crystal & space group & case & method & remark & ionisation energy [eV] \\
\hline
KLiS & P63/mmc & (11-20) surface, 10.4 Å film & LDA & - & 4.52 \\
CsO (cesium peroxide) & Cmce & (110) surface, 13.3 Å thick film & MS1 & - & 1.77 \\
ScI₃ (scandium iodide) & R3̄ & 2D sheet, 3-layer-thick film & r2SCAN+D3(BJ) & - & 6.50 \\
BaGaAlTe4 & P4/nbm & (100) surface, 8.4 Å film & HSE06 & - & 6.01 \\
Zr₃S₂Se₃Te & Cm & 2D sheet, 2-layer-thick film & mBEEF & - & 5.60 \\
CdSnZn₂Te₄ & I4̄ & (100) surface, 13.0 Å thick film & PBEsol & doubtful: the cells may differ in a second way, such as a distortion that only some of them made, so their differences needn't come from the stated change & 4.91 \\
Ca₂MgSbBi & Cmc2₁ & (100) surface, 9.4 Å thick film & HSE06 & - & 4.06 \\
Cs₂SnCl₂I₂ & I4/mmm & (100) surface, 13.8 Å thick film & r2SCAN & - & 4.78 \\